Calculated properties

With r2SCAN+rVV10, we obtain for charge-compensated Al/Ce co-doped polar orthorhombic HfO2 (Pca2_1) with Al on 12.5% and Ce on 6.25% of cation sites and vacancies on 3.12% of O sites (at zero stress, one Hf26Al4Ce2O62 SQS realization, spatially uniform switching, roles of polar and spacer layers exchanged) (remark: this method missed its lab check; real films switch at far lower fields) an intrinsic coercive field from the path's steepest slope (forward) of 8.5 MV/cm and an intrinsic coercive field from the path's steepest slope (backward) of 4.3 MV/cm.
With B2GP-PLYP-D3(BJ)//ωB97X-D3(BJ), we obtain for the gas-phase reaction e + Rh(OH) → Rh⁺ + OH + 2e (remark: not checked against measurements; an atom's spin-orbit lowering may be too small) a thermochemical threshold energy at 0 K of 10.35 eV.
With ωB97X-D3(BJ), we obtain for gaseous Sn(OAc)2⁻ (doublet, rearranged, anion of: bis(acetato)tin) a zero-point energy of 2.752 eV.
Calculations on the reaction O-Sn(NMe2)3* → O-Sn(NMe2)(NMeCH2)* + HNMe2 (hydrogen transfer between ligands; following O-H* + Sn(NMe2)4 → O-Sn(NMe2)3* + HNMe2; the grafted Sn is bonded to one O of the surface) on α-cristobalite SiO2(101) with 4.9 single silanols per nm² (1.63 nm² cell) with RPBE//r2SCAN+rVV10 (remark: not checked against measurements; a lower path may exist; other bonds change too) yield a reverse barrier (from the adsorbed products) of 1.92 eV.
With HISS + transition-state theory with r2SCAN prefactors, we obtain for interstitial hydrogen in low-density amorphous InGaZnO4 (4.75 g/cm³) (168-atom model no. 8) (remark: a learned potential made the glass; the activation energy is too high, to judge by measurements) a log10 of the defect's diffusivity in cm²/s (at 100 °C, Fermi level at the conduction band minimum, with trapping at charge -1) of -27.3, a log10 of the defect's diffusivity in cm²/s (at 200 °C, Fermi level at the conduction band minimum, with trapping at charge -1) of -22.0, a log10 of the defect's diffusivity in cm²/s (at 300 °C, Fermi level at the conduction band minimum, with trapping at charge -1) of -18.5 and a log10 of the defect's diffusivity in cm²/s (at 400 °C, Fermi level at the conduction band minimum, with trapping at charge -1) of -16.0.
Calculations on fcc Rh Σ9 (114)[1-10] symmetrical tilt grain boundary with Si impurity (energetically preferred site, 1.23 nm² of boundary area per solute atom) with r2SCAN meta-GGA yield a shortest Si-Rh distance from the solute of 2.49 Å, a Bader charge of the Si solute of 0.80 e and a Voronoi volume of the Si solute of 13.3 Å³.
Calculations on a pair made of a substitutional silver dopant and an interstitial hydrogen atom in c-Si (charge -1, spin 1/2, about Cs symmetry, nucleus: Si with 4 Si at 2.36 to 2.37 Å, 3.84 Å from the atom with the most spin, mean of 2 alike) with r2SCAN on HSE06 geometries (remark: not fully relaxed) yield a net spin on the atom (in its Voronoi cell) of 0.034 electrons.
Calculations on an AbA BcB-stacked MoS2 bilayer at 0° twist (strain: -4% biaxial, stacking order: bottom → top, anions: uppercase) with DFT-LDA (remark: not checked against measurements) yield a valence band maximum relative to the vacuum above of -5.998 eV and a conduction band minimum relative to the vacuum above of -4.591 eV.
Calculations on B-doped Mo(100) (one substitutional dopant, site 4.6 Å below the surface) with BEEF-vdW on rescaled rev-vdW-DF2 geometries (remark: the same calculation in rev-vdW-DF2 missed its lab check on pure metals) yield a substitution energy (B taken from gaseous BH3 minus 3/2 H2, Mo returned to solid Mo) of 1.45 eV.
Calculations on the aqueous cleavage of the Si-O bond of SiF3-OSi(OH)F2 (a cluster model of SiO2) by F⁻ (3 further explicit waters, etchant at 1 mol/L, associative path) with LC-ωPBE-D3(BJ)/SMD//B3LYP-D4 (remark: this method missed its lab check; no saddle was found, so a constrained structure stands in for it) yield a Gibbs energy of the first transition state relative to the separated reactants (Si-O forms and 2 H transfers, 25 °C) of 16.8 kJ/mol.
With LC-ωPBE-D3(BJ)/SMD//B3LYP-D4, we obtain for the aqueous cleavage of the In-O bond of In(OH)2(H2O)-OZn(OH)(H2O)2 (a cluster model of an oxide of In, Ga, Zn or Sn, such as IGZO or ITO) by F⁻ (3 extra explicit H2O, [etchant] = 1 M, incoming ligand coordinates to the metal first) (remark: this method missed its lab check; includes the metal's uptake of water; the metal may hold too few waters; forms with a further bridge, which can be much lower, were left out) a Gibbs energy of the reactant complex relative to the separated reactants (25 °C) of 7.1 kJ/mol, a Gibbs energy of the first transition state relative to the separated reactants (In-F forms, 25 °C) of 31.4 kJ/mol, a Gibbs energy of the intermediate relative to the separated reactants (with the bond whole and a new group other than water on the metal, 25 °C) of 6.0 kJ/mol, a Gibbs energy of the second transition state relative to the separated reactants (In-O breaks, 25 °C) of 39.1 kJ/mol and a Gibbs energy of the product complex relative to the separated reactants (25 °C) of 11.5 kJ/mol.
With PBEsol on HSE06 geometries, we obtain for the mean line of the regular O atoms inside the amorphous HfO2 in a stack of HfO2/nitrided SiO2 on Si(001) (remark: one small model of the interface) a standard deviation over atoms of the initial-state O 1s shift of 0.30 eV.